Compound  Symmetry  Case  Functional  Remark  Result
Hf4C3N  Pm-3m  -  r2SCAN  -  bulk modulus B 257 GPa
La2Zn3Ga5  P-4m2  -  PBEsol  -  bulk modulus B 82 GPa
NiPtRh2O6  R3  -  r²SCAN+U with the gap of HSE06, with independent particles  -  extinction coefficient κ of the film at a wavelength of 365 nm 0.97; film n at 365 nm 4.20
Th(TeO3)2  P21/c  -  r²SCAN+rVV10  -  cell volume per atom 15.4 Å³/atom
KCaMoReO8  P2/c  -  r2SCAN  -  density 4.67 g/cm^3; signed distance to the hull of all other phases (positive above) 22 meV per atom; E_coh per atom 5.62 eV per atom
CsHgF4  C2/c  (11-3) surface  r²SCAN+rVV10  -  surface energy γ 0.31 J/m^2
Hf2Zr2CN3  R-3m  -  r²SCAN, from the optical spectrum  -  free-carrier plasma energy 7.29 eV
NaMoO2  P-1  (010) surface  r2SCAN  -  surface energy γ 2.13 J/m^2
CdGa4Sb4Se  R3m  -  HSE06+D3  -  calculated band gap 0.95 eV
LiAg3Si2O6  C2/m  -  HSE06  -  calculated band gap 2.50 eV
LiGaGe2N4  I-42m  (211) surface  r2SCAN  may be polar  surface energy γ 2.22 J/m^2
ZrTe2Br5  C2/m  (100) surface  r²SCAN+rVV10  -  ionization potential 6.86 eV